At the transition-state theory on optB88-vdW//r²SCAN+rVV10 level, the reaction Ge-H* + SiMe3(NMe2) → Ge-SiMe3* + HNMe2 (SiMe3(NMe2) = (dimethylamino)trimethylsilane) on (2×1)-reconstructed Si0.5Ge0.5(100) with each dimer atom capped by one H (10 Pa gas pressure, 1.22 nm² cell) (remark: not checked against measurements; one random arrangement of the alloy) shows a log10 of the rate constant of desorption of the gaseous product in s⁻¹ (250 °C) of 12.6.

According to LAK on r²SCAN geometries, an O atom (bonded to 2 In, 1 Ga and 1 Zn; 3.92 Å from the defect) at interstitial H (charge -1; as a hydroxyl; nearest metals In at 2.5 Å, In at 2.6 Å, In at 2.6 Å, In at 2.7 Å and Zn at 3.4 Å) in amorphous mixed oxide of indium, gallium and zinc in the atomic proportions 5:1:3 (remark: such values missed their lab check; a learned potential made the glass; it may ionize in a larger cell; metals trap two of the electrons, and in HSE06 such forms are almost never as stable as charge +1; includes a lasting rearrangement of the glass; the sign means little, as η is near 1) has a quadrupole coupling C_Q of ¹⁷O of 1.11 MHz.

At the harmonic transition-state theory on optB88-vdW//rev-vdW-DF2 level, *MoO2F → *MoO2 + *F on Mo(110) predosed with oxygen to 10.7 atoms nm⁻² (1.12 nm² surface supercell) (remark: the same calculation in rev-vdW-DF2 missed its lab check on clean surfaces' barriers; the layer rearranges into a higher form than its reference, and a lower one may exist; the layer has a lower arrangement that the search missed; the barrier may be too high, as the path starts above the reactants' lowest state; the surface itself rearranges) shows a log10 of the forward rate constant in s⁻¹ (200 °C) of -10.2, a log10 of the forward rate constant in s⁻¹ (300 °C) of -6.3, a log10 of the forward rate constant in s⁻¹ (400 °C) of -3.5 and a log10 of the backward rate constant in s⁻¹ (300 °C, per site at unit coverages) of 3.0.

At the r²SCAN+SOC + a Boltzmann size-effect model level, LaCu2 (space group P6/mmm) (averaged over orientations, single crystal with fully diffuse surfaces) (remark: not checked against measurements; its bulk resistivity comes from a calculation that missed its lab check) shows a thin-film resistivity at 295 K (5 nm thick) of 32.0 μΩ cm, a thin-film resistivity at 295 K (10 nm thick) of 26.0 μΩ cm, a thin-film resistivity at 295 K (20 nm thick) of 23.0 μΩ cm and a thin-film resistivity at 295 K (50 nm thick) of 21.3 μΩ cm.

At the PW6B95-D3(BJ)//ωB97X-D3(BJ) level, the gas-phase abstraction Pt(CH3)3Cp + OH → Pt(CH2)(CH3)2Cp + H2O (remark: the same calculation in ωB97M-V missed its lab check on transition metals' reaction enthalpies) shows a reaction enthalpy at 298 K of -72.5 kJ/mol.

At the scalar-relativistic CCSD(T) level, an isolated system of one neutral krypton atom and one neutral indium atom (lowest electronic state found, relative to the separated-atom limit) (remark: not checked against measurements) shows an interaction energy (0.4 Å apart) of 5064.2 eV, an interaction energy (0.45 Å apart) of 3564.3 eV, an interaction energy (0.5 Å apart) of 2581.1 eV, an interaction energy (0.6 Å apart) of 1470.1 eV, an interaction energy (0.7 Å apart) of 891.4 eV and an interaction energy (0.8 Å apart) of 546.5 eV.

At the r²SCAN-D4/SMD//B3LYP-D4 with 12 explicit outer waters level, the aqueous ligand substitution [CoF2(H2O)4] + F⁻ → [CoF3(H2O)3]⁻ + H2O (remark: the same calculation in ωB97M-V/SMD missed its lab check; the method's mean absolute error on like measurements is 1.9 log units) shows a log10 of the binding constant at 25 °C of 2.1.

According to ωB97M-V/SMD//B3LYP-D4 with no outer waters, aqueous S²⁻ (singlet; ligand, in any protonation state: sulfide) has a HOMO energy of -6.137 eV, a LUMO energy (may be a diffuse state) of 2.014 eV and a continuum solvation energy of -923.0 kJ/mol.

At the ωB97X-D3(BJ) level, gaseous Zn(nBu)⁻ (singlet, anion of: butylzinc) shows a Hirshfeld charge on the Zn atom of -0.44 e and a Hirshfeld charge on the butyl ligand of -0.56 e.

According to r²SCAN-D4//ωB97X-D3(BJ), the gas-phase dissociation MoO(OMe)2 → MoO(OMe) + OCH3 (remark: not checked against measurements; a ground state's spin is unsure) has a bond dissociation energy at 0 K of 3.61 eV.

At the HSE06 on r²SCAN geometries level, an In atom (bonded to 4 O and 1 H; to 5 O without the defect; 2.03 Å from the defect) at an O vacancy holding one H (charge -1; as H on metal; the missing O was bonded to 4 In; nearest metals Ga at 1.6 Å, In at 2.2 Å, In at 2.3 Å, In at 2.6 Å and In at 3.7 Å) in a-In-Ga-O (cation ratio In:Ga = 3:1) (remark: such values missed their lab check, which had only other elements; a learned potential made the glass; it may ionize in a larger cell; metals trap two of the electrons, and in HSE06 such forms are almost never as stable as charge +1) shows a quadrupole coupling C_Q of ¹¹⁵In of 303 MHz.

According to a collision-limit estimate on r²SCAN-D4//PBE0-D3(BJ) with Lindemann falloff, the gas-phase reaction AlH(CH3)F → AlH(CH3) + F (remark: not checked against measurements) has a log10 of an upper bound on the rate constant in s⁻¹ (300 °C, in 100 Pa of N2) of -42.6.

According to DFT-r2SCAN, Sb substituting for Si at the coincidence interface of tetragonal MoSi2(110) with Ti-terminated TiN(111) (substituting on the most open Si site, one solute atom per 0.71 nm², matched at 4:9 surface cells, rotated by 0.1°, TiN strained by 0.9% and 0.6%) (remark: not checked against measurements; an idealized interface, with no sites tried inside the TiN) has a segregation energy from a substitutional site in bulk MoSi2 (negative if bound) of -0.56 eV.

At the LAK on r²SCAN geometries level, an In atom (bonded to 6 O at 2.06 to 2.39 Å) in amorphous In-Ga-Zn oxide (In:Ga:Zn = 2:2:1) (defect-free, quenched sample 4) (remark: such values missed their lab check, which had only other elements; a learned potential made the glass) shows a quadrupole coupling C_Q of ¹¹⁵In of 273 MHz.

According to scalar-relativistic CCSD(T), an isolated system of one neutral magnesium atom and one neutral tantalum atom (CM-frame energies, classical scattering off the repulsive wall of the lowest electronic state found) (remark: not checked against measurements; less sure, as one determinant describes the pair poorly) has a momentum-transfer cross section (at 100 eV) of 3.83 Å², a momentum-transfer cross section (at 300 eV) of 2.23 Å², a momentum-transfer cross section (at 1000 eV) of 1.13 Å² and a momentum-transfer cross section (at 3000 eV) of 0.572 Å².

At the r²SCAN-D4//ωB97X-D3(BJ) level, gaseous SiMe3(iPr) (name: isopropyltrimethylsilane) (remark: not checked against measurements) shows a vertical ionization energy of 9.12 eV and an adiabatic ionization energy of 8.15 eV.

At the transition-state theory on r²SCAN+rVV10 level, the reaction MoCl5 → MoCl4* + Cl* at a full inhibitor layer of 1-octanethiol (bound by OctSH + OH* → C8H17S* + H2O; 4.5 per nm²) on OH-terminated amorphous Al2O3 (7.2 OH nm⁻²) (10 Pa gas pressure, 1.11 nm² cell) (remark: not checked against measurements; from a constrained structure, not a true saddle; one patch of a glass that a learned potential made; the final products' energy is unknown; the slab has a lower form; with estimated vibrations) shows a log10 of the net rate per site in s⁻¹, ignoring competing reactions (250 °C) of -25.8, a log10 of the net rate per site in s⁻¹, ignoring competing reactions (400 °C) of -20.6 and a log10 of the net rate per site in s⁻¹, ignoring competing reactions (550 °C) of -17.3.

At the LC-ωPBE-D3(BJ)/SMD//B3LYP-D4 with no outer waters and a literature proton hydration energy level, the formation of [MoO2(C4H3O6)(OH)(H2O)]²⁻(aq) and H⁺(aq) from [MoO2(C4H4O6)(OH)(H2O)]⁻(aq) (ligand, in any protonation state: L-tartrate) (remark: the same calculation in ωB97M-V/SMD missed its lab check; the method's mean absolute error on like measurements is 4.1 log units) shows a pKa at 25 °C of 4.1.

According to DFT-r2SCAN, an In atom (neighbours O at 2.12, 2.13, 2.18, 2.21, 2.29 and 2.39 Å; nearest metal Ga at 3.25 Å; 4.34 Å from the defect) at interstitial H (charge 0; as H on metal; nearest metals Ga at 2.1 Å, Ga at 2.5 Å, In at 2.5 Å, Ga at 2.6 Å and Ga at 3.1 Å) in amorphous In-Ga oxide (In:Ga = 1:2) (remark: a learned potential made the glass; this method's Ga and In couplings were 30 to 70% too small in two measured radicals; the isotropic part lacks core polarization; this form is never the stable one in HSE06) has an isotropic ¹¹⁵In hyperfine coupling of 34.0 MHz, a principal ¹¹⁵In hyperfine value (smallest in size) of 31.3 MHz, a principal ¹¹⁵In hyperfine value (middle in size) of 31.7 MHz and a principal ¹¹⁵In hyperfine value (largest in size) of 39.0 MHz.

According to transition-state theory on rev-vdW-DF2//r²SCAN+rVV10, the reaction [CH2O]* + Mo(NtBu)2(NMe2)2 → NMe2* + [CH2O]Mo(NtBu)2(NMe2)* (Mo(NtBu)2(NMe2)2 = bis(tert-butylimido)bis(dimethylamido)molybdenum) at a full inhibitor layer of trimethoxy(propyl)silane (bound by Si(nPr)(OMe)3 → SiC5H13O2* + CH2O* + ½ H2; 2.0 per nm²), less one molecule per cell, on W(110) (clean surface) (10 Pa gas pressure, 1.48 nm² cell) (remark: not checked against measurements; an unconfirmed saddle; the product can fall back, so it assumes a further step that takes 1 s; the reference layer relaxed to a lower form; with estimated vibrations) has a log10 of the net rate per site in s⁻¹, ignoring competing reactions (150 °C) of -2.7, a log10 of the net rate per site in s⁻¹, ignoring competing reactions (250 °C) of -5.6 and a log10 of the net rate per site in s⁻¹, ignoring competing reactions (350 °C) of -7.8.

According to PBE0-D3(BJ)/SMD//B3LYP-D4, the aqueous-phase reaction between HBr and Ti(OH)3(OTi(OH)3) producing TiBr(OH)3 and Ti(OH)4 (non-ionized species at 1 mol·L⁻¹ in pure water, solvent not modeled explicitly) (remark: checked against only a few measurements) has a Gibbs energy of reaction at 25 °C of -27.1 kJ/mol.

At the r²SCAN on HSE06 geometries level, the silver–hydrogen complex (Ag(Si)–H(i)) in silicon (charge +1, spin 1/2, about C1 symmetry, nucleus: Si with 4 Si at 2.33 to 2.36 Å, 6.14 Å from the atom with the most spin) (remark: the isotropic part lacks core polarization) shows an isotropic ²⁹Si hyperfine coupling a of -11.1 MHz and an axial ²⁹Si hyperfine coupling b (A∥ = a + 2b) of -3.93 MHz.

At the rev-vdW-DF2 level, the reaction Ru(C2H4)Cp(CO)2* → RuCp(CO)2* + C2H4* on Ru(10-11) (remark: DFT didn't follow the whole path) shows a Ru-C distance in the transition state (breaking bond) of 2.11 Å, a magnitude of the transition state's imaginary frequency (rigid slab) of 179 cm-1, a net Bader charge on the adsorbate in the transition state of -1.18 e and a zero-point correction to the forward barrier of -0.12 eV.

According to ωB97X-D3(BJ), the gas-phase reaction HF + Si(OCH3)(OSiH3)3 → CH3OH + SiF(OSiH3)3 (second reactant: a molecular model of a methoxy group; surface modeled: silica) has a H-O distance (new bond in the first product) of 0.96 Å, a H-O Mayer bond order (new bond in the first product) of 0.98, a Si-F distance (new bond in the second product) of 1.58 Å, a Si-F Mayer bond order (new bond in the second product) of 1.22 and a Hirshfeld charge on the Si at the reaction site in the second product of 0.63 e.